Calculated properties

- TiNb2 (P6_3/mmc): HISS atomic volume 17.9 Å³/atom
- BiInO3 (Pna21), +2.4% biaxial strain in the (001) plane: r²SCAN+D4 lowest ω_opt(Γ) (< 0 if imaginary) 64.23 cm^-1, average ε∞ 5.545, static refractive index n(0) averaged over directions 2.355